{"formula": "Hf2InSc4Tl", "sg": "P4/mmm", "case": "(001) in-plane biaxial strain of -0.75%", "xc": "PET-OMAD-S (machine-learned potential)", "energy relative to the unstrained cell [meV/atom]": 0.341, "mean in-plane stress, positive in tension [GPa]": -0.250}
{"formula": "Li4SiGeS6", "sg": "Cm", "case": "-1.5% biaxial strain in the (001) plane", "xc": "vdW-DF-cx", "energy relative to the unstrained cell [meV/atom]": 1.891, "mean in-plane stress, positive in tension [GPa]": -1.024}
{"formula": "Al4BaPbS8", "sg": "P422", "case": "(100) in-plane biaxial strain of -3%", "xc": "PBEsol", "energy relative to the unstrained cell [meV/atom]": 13.61, "mean in-plane stress, positive in tension [GPa]": -3.114}
{"formula": "Y2Co5P2", "sg": "P4/mmm", "case": "+3% biaxial strain in the (001) plane, other dimensions held", "xc": "SevenNet-0 (machine-learned potential)", "energy relative to the unstrained cell [meV/atom]": 1.275, "mean in-plane stress, positive in tension [GPa]": 1.501}
{"formula": "Mg3SnSe2Te2", "sg": "R3m", "case": "+1.2% biaxial strain in the (11-20) plane", "xc": "PET-MAD-S 1.6 (machine-learned potential)", "energy relative to the unstrained cell [meV/atom]": 2.111, "mean in-plane stress, positive in tension [GPa]": 1.127}
{"formula": "Cl3Si", "sg": "R-3", "case": "[1-100], [11-20] shear strain component = +2.25%", "xc": "rev-vdW-DF2", "energy relative to the unstrained cell [meV/atom]": 0.313, "shear stress [GPa]": 0.151}
{"formula": "Ag7Al3", "sg": "C2/m", "case": "[001], [010] shear strain component = +2.25%", "xc": "PBEsol", "energy relative to the unstrained cell [meV/atom]": 1.602, "shear stress [GPa]": 1.399}
{"formula": "Pb3SSe2", "sg": "P-3m1", "case": "+1.5% biaxial strain parallel to (0001), zero out-of-plane strain", "xc": "PBEsol", "energy relative to the unstrained cell [meV/atom]": 4.314, "mean in-plane stress, positive in tension [GPa]": 1.748}